First-principles data

## Ge1 Ni4 Si5 Sn2 Sr4 (Cm)
LDA results
remark: doubtful: it includes the strain energy of another functional's geometry
E_mix (ref. Sr2Ni2SnSi3 and Sr2Ni2SnGe3, both Cm): -3.909 meV atom⁻¹

## Ge5 Ni4 Si1 Sn2 Sr4 (Cm)
HSEsol results
remark: doubtful: it includes the strain energy of another functional's geometry
E_mix (ref. Sr2Ni2SnSi3 and Sr2Ni2SnGe3, both Cm): 6.289 meV atom⁻¹